## Er2FeC4 (Ibam)
r2SCAN meta-GGA results
shear modulus: 73.4 GPa
Young's modulus: 191 GPa
Poisson ratio: 0.30
density: 8.36 g/cm³
hydrostatic bulk modulus: 158 GPa
universal anisotropy index: 1.1

## Hf₆Zn₂₃Si (Fm-3m)
r2SCAN meta-GGA results
shear modulus: 65.7 GPa
Young's modulus: 166 GPa
Poisson ratio: 0.27
density: 9.52 g/cm³
hydrostatic bulk modulus: 118 GPa
universal anisotropy index: 0.27